CaWSe4 [I4_1/a, tetragonal] by GW (G₀W₀@r2SCAN) → calculated E_g^dir 1.468 eV, median of the optical transition energies 4.324 eV
HfZr2TiN2 [Amm2, orthorhombic] by HSE06 → calculated bandgap 0.00 eV
GaCoF6 [R-3, rhombohedral], +1.5% uniaxial strain along [0001] by PBEsol → magnetization M 0.50 μB/atom
ZrIrSn [P-62m, hexagonal] by r2SCAN → formation energy per atom -0.82 eV atom⁻¹
Cd6SSe2Te3 [Pm, monoclinic] by PET-OMAD-S (machine-learned potential) (remark: without LO-TO splitting) → maximum zone-center phonon frequency (no LO-TO splitting) 258 cm⁻¹
Rh4Ir2In2BC [I4/mmm] by r2SCAN → density ρ 12.55 g cm⁻³, average nearest-neighbour interatomic distance 2.209 Å, unit cell dimension a 5.835 Å, cell length c 8.148 Å, mean distance between the iridium site and the 2 closest atoms 2.037 Å
InBP2 [P3m1], +0.75% biaxial strain in the (0001) plane by r2SCAN → lattice strain perpendicular to the (0001) planes -0.225 %
Sr2Pd3Sb4 [P-4m2, tetragonal] by r2SCAN → density ρ 7.056 g cm⁻³, average nearest-neighbour interatomic distance 2.832 Å, unit cell dimension a 4.607 Å, cell length c 10.88 Å, mean distance between the palladium site and the 4 closest atoms 2.650 Å
Sc4InN5 [I4/m, tetragonal] by MACE-MPA-0 (machine-learned potential) → formation energy per atom -1.51 eV atom⁻¹
thortveitite (Sc2Si2O7) [C2/m], at 3 GPa by HSE06 → calculated E_g^dir 6.661 eV, hole effective mass (harmonic mean over directions) 2.869 m_0
Sc7Ge2Te2 [Imm2, orthorhombic], +1.5% uniaxial strain along [001] by r2SCAN → maximum first-shell bond length around tellurium 3.081 Å, mean ε_trans -0.422 %
PbCoF4 [C2/m, monoclinic] by PBEsol → bulk modulus B 44 GPa
MnIrZn4 [Immm, orthorhombic] by PBEsol (remark: not the ground state) → magnetization M 0.63 μB/atom
Ba5LiZn4 [P4/mmm, tetragonal] by PBEsol → formation energy per atom -0.10 eV atom⁻¹
BaAg2SiO3Se [Cmm2, orthorhombic], +1% biaxial strain in the (100) plane by HSE06 → CBM effective mass 0.36 m_0
MnP-type molybdenum monoarsenide, -1% biaxial strain in the (001) plane by PBEsol → volume 15.7 Å³ per atom